oxidative attack of aqueous HO<sub>2</sub>⁻ on the Ga–As bond of the Ga(OH)<sub>2</sub>(H<sub>2</sub>O)–AsH<sub>2</sub> cluster model of GaAs, multistep oxidation in 1 M etchant with 3 extra explicit solvent waters | B3LYP-D4/C-PCM (remark: this method missed its lab check; leaves out a competing branch in which the oxidant splits; B3LYP-D4 and ωB97M-V disagree, so the saddle may be misplaced; the metal has fewer neighbors than in many solids, so may react far more easily than its film; the metal may hold too few waters; ωB97M-V's barriers on metals are below measured ones) | Gibbs energy rise at 25 °C (between the two points that set ωB97M-V's barrier) 70.6 kJ/mol
the aqueous cleavage of the Si-O bond of Si(OH)3-OAl(OH)3⁻ (a cluster model of a silicate of Al) by water, 3 further explicit waters, in pure water, associative path | B3LYP-D4/C-PCM (remark: this method missed its lab check; the metal has fewer neighbors than in many solids, so may react far more easily than its film; the metal may hold too few waters; forms with a further bridge, which can be much lower, were left out) | Gibbs energy rise at 25 °C (between the two points that set ωB97M-V's barrier) 119.4 kJ/mol